Within r²SCAN, LuSF (R-3m) is found to have a hole mass (harmonic mean over directions) of 0.550 m_e.